Computed values

Q: What does r2SCAN+rVV10 give for GaAlSb2 (space group P-4m2)?
A: The Vzz at the Ga nucleus is -0.018 ×10²¹ V/m², the Ga-site field-gradient asymmetry parameter is 0.00, the magnitude of CQ(Ga) is 0.074 MHz, the position of the highest-frequency peak in the gallium NQR spectrum is 0.037 MHz, the Vzz at the Al nucleus is 0.00 ×10²¹ V/m² and the Vzz at the Sb nucleus is -6.55 ×10²¹ V/m².